DFT results

1. a-InGaZnO4 obtained at a quenching rate of 270 K ps⁻¹, O atom (bonded to 2 Ga and 1 Zn; 2.93 Å from the defect) at interstitial H (charge +1; as a hydroxyl; nearest metals Ga at 2.5 Å, Zn at 2.5 Å, Ga at 2.7 Å, Ga at 3.4 Å and In at 3.4 Å): HSE06 on r2SCAN geometries (remark: such values missed their lab check; a learned potential made the glass; the sign means little, as η is near 1) ¹⁷O quadrupole coupling constant (C_Q) 4.08 MHz
2. amorphous In-Ga-Zn oxide (In:Ga:Zn = 5:1:3), O atom (bonded to 2 In and 2 Zn; 2.83 Å from the defect) at an O vacancy holding two H (charge +2; as one H on metal and a hydroxyl; the missing O was bonded to 3 In and 1 Zn; nearest metals In at 2.0 Å, In at 2.5 Å, In at 2.6 Å, Zn at 2.6 Å and In at 3.6 Å): r²SCAN (remark: such values missed their lab check; a learned potential made the glass) ¹⁷O quadrupole coupling constant (C_Q) 2.54 MHz, asymmetry ηQ of the quadrupole coupling tensor 0.15
3. amorphous InGaZnO_x (In/Ga/Zn molar ratio 2/1/1), O atom (bonded to 3 In and 1 Zn; 3.84 Å from the defect) at interstitial H (charge -1; as a hydroxyl; nearest metals Zn at 2.5 Å, Zn at 2.6 Å, In at 2.6 Å, In at 2.8 Å and Ga at 2.8 Å): HSE06 on r2SCAN geometries (remark: such values missed their lab check; a learned potential made the glass; metals trap two of the electrons, and in HSE06 such forms are almost never as stable as charge +1; includes a lasting rearrangement of the glass) ¹⁷O quadrupole coupling constant (C_Q) -1.42 MHz
4. amorphous InGaZnO_x (In/Ga/Zn molar ratio 1/1/4), O atom (bonded to 2 In and 1 Ga at 1.87 to 2.17 Å), defect-free, quenched sample 1: r²SCAN (remark: such values missed their lab check; a learned potential made the glass) ¹⁷O quadrupole coupling constant (C_Q) 3.84 MHz, asymmetry ηQ of the quadrupole coupling tensor 0.40
5. amorphous In-Ga-Zn oxide (In:Ga:Zn = 2:2:1), O atom (bonded to 1 In and 2 Ga at 1.82 to 2.11 Å), defect-free, quenched sample 2: r²SCAN (remark: such values missed their lab check; a learned potential made the glass) ¹⁷O quadrupole coupling constant (C_Q) 4.74 MHz, asymmetry ηQ of the quadrupole coupling tensor 0.69
6. amorphous InGaZnO_x (In/Ga/Zn molar ratio 4/2/3), O atom (bonded to 2 In, 1 Ga and 1 Zn at 1.96 to 2.14 Å), defect-free, quenched sample 6: r2SCAN with semicore states (remark: such values missed their lab check; a learned potential made the glass) ¹⁷O quadrupole coupling constant (C_Q) 1.83 MHz
7. amorphous In-Zn oxide (In:Zn = 1:5), O atom (bonded to 4 Zn; 3.97 Å from the defect) at an O vacancy (charge +2; the missing O was bonded to 4 Zn; nearest metals Zn at 2.1 Å, Zn at 2.5 Å, Zn at 2.6 Å, Zn at 2.7 Å and Zn at 3.7 Å): LAK on r2SCAN geometries (remark: such values missed their lab check; a learned potential made the glass; includes a lasting rearrangement of the glass) ¹⁷O quadrupole coupling constant (C_Q) 2.33 MHz
8. amorphous gallium-zinc oxide (2:1 Ga:Zn), O atom (bonded to 2 Ga and 1 Zn; 3.79 Å from the defect) at interstitial H (charge +1; as a hydroxyl; nearest metals Zn at 2.3 Å, Ga at 2.4 Å, Zn at 2.6 Å, Zn at 2.8 Å and Ga at 3.1 Å): r²SCAN (remark: such values missed their lab check; a learned potential made the glass) ¹⁷O quadrupole coupling constant (C_Q) 4.03 MHz, asymmetry ηQ of the quadrupole coupling tensor 0.66
9. amorphous gallium-zinc oxide (1:1 Ga:Zn), O atom (bonded to 2 Ga and 2 Zn; 2.87 Å from the defect) at an O vacancy (charge +2; the missing O was bonded to 1 Ga and 3 Zn; nearest metals Zn at 2.0 Å, Zn at 2.3 Å, Zn at 2.5 Å, Ga at 3.2 Å and Ga at 3.2 Å): HSE06 on r2SCAN geometries (remark: such values missed their lab check; a learned potential made the glass; includes a lasting rearrangement of the glass) ¹⁷O quadrupole coupling constant (C_Q) 2.84 MHz
10. amorphous In-Ga-Zn oxide (In:Ga:Zn = 3:1:1), O atom (bonded to 2 In and 1 Ga; to 3 In and 1 Ga without the defect; 2.54 Å from the defect) at interstitial H (charge +1; as a hydroxyl; nearest metals Zn at 2.5 Å, In at 2.7 Å, Zn at 2.7 Å, In at 2.8 Å and Zn at 2.8 Å): LAK on r2SCAN geometries (remark: such values missed their lab check; a learned potential made the glass) ¹⁷O quadrupole coupling constant (C_Q) 3.89 MHz
11. amorphous In-Ga-Zn oxide (In:Ga:Zn = 5:1:6), O atom (bonded to 1 In and 3 Zn; to 1 In and 2 Zn without the defect; 3.98 Å from the defect) at interstitial H (charge -1; as a hydroxyl; nearest metals Zn at 2.4 Å, Zn at 2.5 Å, In at 2.5 Å, Zn at 2.5 Å and In at 2.9 Å): r²SCAN (remark: such values missed their lab check; a learned potential made the glass; metals trap two of the electrons, and in HSE06 such forms are almost never as stable as charge +1; includes a lasting rearrangement of the glass) ¹⁷O quadrupole coupling constant (C_Q) 4.74 MHz, asymmetry ηQ of the quadrupole coupling tensor 0.57
12. amorphous indium-zinc oxide (2:1 In:Zn), O atom (bonded to 4 In; 2.18 Å from the defect) at interstitial H (charge -1; as a hydroxyl; nearest metals Zn at 2.3 Å, Zn at 2.5 Å, In at 2.7 Å, In at 2.9 Å and In at 2.9 Å): LAK on r2SCAN geometries (remark: such values missed their lab check; a learned potential made the glass; it may ionize in a larger cell; metals trap two of the electrons, and in HSE06 such forms are almost never as stable as charge +1; includes a lasting rearrangement of the glass) ¹⁷O quadrupole coupling constant (C_Q) 2.78 MHz
13. amorphous In-Ga oxide (In:Ga = 3:1), O atom (bonded to 1 In and 2 Ga; 3.04 Å from the defect) at an O vacancy (charge 0; the missing O was bonded to 1 In and 2 Ga; nearest metals Ga at 1.6 Å, Ga at 1.9 Å, In at 2.0 Å, Ga at 3.2 Å and In at 3.2 Å): r²SCAN (remark: such values missed their lab check; a learned potential made the glass) ¹⁷O quadrupole coupling constant (C_Q) 4.33 MHz, asymmetry ηQ of the quadrupole coupling tensor 0.76
14. amorphous InGaZnO_x (In/Ga/Zn molar ratio 1/4/1), O atom (bonded to 1 In, 2 Ga and 1 Zn at 1.88 to 2.41 Å), defect-free, quenched sample 1: r2SCAN with semicore states (remark: such values missed their lab check; a learned potential made the glass) ¹⁷O quadrupole coupling constant (C_Q) -3.57 MHz
15. amorphous InGaZnO_x (In/Ga/Zn molar ratio 3/2/1), O atom (bonded to 2 In, 1 Ga and 1 Zn; 4.00 Å from the defect) at interstitial H (charge -1; as H on metal; nearest metals Ga at 1.8 Å, In at 2.0 Å, Zn at 2.4 Å, In at 2.5 Å and Ga at 2.8 Å): LAK on r2SCAN geometries (remark: such values missed their lab check; a learned potential made the glass; usually not the lowest form at this charge; includes a lasting rearrangement of the glass) ¹⁷O quadrupole coupling constant (C_Q) 1.93 MHz
16. amorphous InGaZnO_x (In/Ga/Zn molar ratio 1/3/2), O atom (bonded to 1 In, 1 Ga and 2 Zn at 1.94 to 2.18 Å), defect-free, quenched sample 2: LAK on r2SCAN geometries (remark: such values missed their lab check; a learned potential made the glass) ¹⁷O quadrupole coupling constant (C_Q) -1.28 MHz